First-principles data

With r2SCAN, we obtain for AlZnCu (space group Pnma) a Cu 3d electron count per atom (filled states) of 9.7, a mean energy of the filled copper 3d states measured from the Fermi level of -3.89 eV, a Zn 3d electron count per atom (filled states) of 9.9, a mean energy of the filled zinc 3d states measured from the Fermi level of -7.67 eV, an Al 3p electron count per atom (filled states) of 2.8 and a mean energy of the filled aluminum 3p states measured from the Fermi level of -3.39 eV.
With r2SCAN, we obtain for Ag2Pt3Ni (space group P-3m1) an absolute local spin moment on Ni including SOC of 1.11 Bohr magnetons and a total spin moment M_spin with spin–orbit coupling (SOC) of 1.38 μB per formula unit.
With r²SCAN+rVV10, we obtain for BiRh2Te3 (space group P-3m1) an ωp of 1.61 eV, a root-mean-square Fermi velocity of 3.54 ×10⁵ m/s, a product of electrical resistivity ρ and carrier mean free path λ of 73.7 ×10⁻¹⁶ Ω m², a lowest free-carrier plasma energy of 1.59 eV, a maximum plasma frequency of 1.61 eV and a resistivity × MFP along the best axis of 72.5 ×10⁻¹⁶ Ω m².
With r2SCAN, we obtain for RbSnS2O8 (space group P-3) a me* in the ab plane of 1.7 m₀ and a me*[001] of 2.5 m₀.
Calculations on V2TeSe3 (space group P-6m2) with r²SCAN+rVV10 yield a V 3d electron count per atom (filled states) of 3.8, a mean energy of the filled vanadium 3d states measured from the Fermi level of -2.18 eV, a Te 5s electron count per atom (filled states) of 1.8, a mean energy of the filled tellurium 5s states measured from the Fermi level of -11.29 eV, a Te 5p electron count per atom (filled states) of 4.2 and a mean energy of the filled tellurium 5p states measured from the Fermi level of -3.03 eV.
Calculations on Cr2CaBa2O6 (space group I4/mmm) with r²SCAN+U yield a Néel temperature of 49 K, a mean-field critical temperature of 79 K, a Curie–Weiss θ of 68 K, an energy span of the magnon dispersion of 28 meV, a spin-wave velocity vsw (maximum) of 1.4 km/s and a magnon velocity (minimum) of 0.73 km/s.
With r²SCAN + spin-orbit coupling, we obtain for C18H13N3O3 (space group P-1) a VB spin splitting of 0.00 meV, a coefficient α of the SOC-induced valence-band spin splitting of 0.00 eV Å, a spin-splitting energy ΔE (CB) of 0.00 meV and a spin-splitting strength α in the conduction band of 0.00 eV Å.
With r²SCAN+U, we obtain for W2AlCoO8 (space group P-1) an electron density-of-states effective mass of 8.5 m₀, a 300 K effective density of conduction-band states NC of 6.2e+20 cm^-3, a CB1–CB2 separation within the CBM spin channel of 0.06 eV, a hole effective mass mh* of 11 m₀, an effective hole mass for density of states calculations of 8.1 m₀ and an effective density of states for holes at T = 300 K of 5.7e+20 cm^-3.
Calculations on Am5CeN6 (space group C2/m) with r2SCAN yield an Am 5f electron count per atom (filled states) of 6.3, a mean energy of the filled americium 5f states measured from the Fermi level of -0.74 eV, a N 2p electron count per atom (filled states) of 3.8 and a mean energy of the filled nitrogen 2p states measured from the Fermi level of -2.72 eV.
With r²SCAN+rVV10, we obtain for Sr2CeThP4 (space group P2/m) a modulus of elasticity in shear of 43.5 GPa, a Young's modulus of elasticity of 108 GPa, a transverse contraction ratio of 0.24, a density of 5.16 g/cc, a bulk modulus −V(∂P/∂V) of 69.9 GPa and an elastic anisotropy (universal index) of 0.54.
With r²SCAN+U, we obtain for CuSbTeO6 (space group P-31c) a shortest Te–O distance of 1.95 angstrom, a shortest Sb–O distance of 2.00 angstrom and a shortest Cu–O distance of 2.30 angstrom.
With r²SCAN+rVV10, we obtain for TiMnK2S4 (space group Fddd) a magnetization M of 0.00 Bohr magnetons per atom.
Calculations on GaZn3Hf4 (space group Pmmm) with r2SCAN yield a L* of 77, an a* value of 1, a CIELAB yellow-blue coordinate b* of 1 and a CIELAB chroma C* of 1.
With r2SCAN, we obtain for Ga2Zn2Cu2Sc (space group C2/m) a Sc 3d electron count per atom (filled states) of 2.0, a mean energy of the filled scandium 3d states measured from the Fermi level of -1.90 eV, a Cu 3d electron count per atom (filled states) of 9.8, a mean energy of the filled copper 3d states measured from the Fermi level of -3.40 eV, a Zn 3d electron count per atom (filled states) of 9.9 and a mean energy of the filled zinc 3d states measured from the Fermi level of -7.79 eV.
With r2SCAN, we obtain for ZnMg8 (space group I4/mmm) a volume per atom of 21.4 Å³/atom.
Calculations on MoSBr (space group F-43m) with r²SCAN shifted to the HSE06 gap yield a static index of refraction (electronic only) of 2.93, an electronic dielectric constant of 8.56, a refractive index at a wavelength of 589 nm of 3.36, a direct absorption onset at α = 1 μm⁻¹ of 2.11 eV, a calculated onset energy in excess of the band gap Eg of 0.32 eV and a direct absorption onset at α = 10 μm⁻¹ of 2.50 eV.